We ran vdW-DF-cx on monoclinic CuGaIBr3 (space group Cm) and found that its ΔEf is -0.8 eV/atom.
We ran DFT (PBE) on trigonal MgZn7S8 (space group P3m1) and found that its crystal density is 3.729 g/cm3, its average nearest-neighbor distance is 2.363 Å, its length of lattice vector a is 7.742 Å, its unit-cell parameter c is 6.335 Å, its mean bond length at the Zn site for 4-fold coordination is 2.363 Å and its mean bond length at the Mg site for 4-fold coordination is 2.437 Å.
We ran MACE-MPA-0+D3(BJ) (machine-learned potential) on a neutral vacant oxygen site (Vac_O) (next to 1 Sc and 2 Sn) in monoclinic Sc4SnO8 (space group C2/m) (26-atom cell, chemical potentials of the pure elements) and found that its formation energy E_f is 5.1 eV.
When an ultrathin sheet of rhombohedral MnBi2Te4 (space group R-3m) (1 ML) is calculated with DFT-LDA, the cleavage energy is 0.3 J/m2.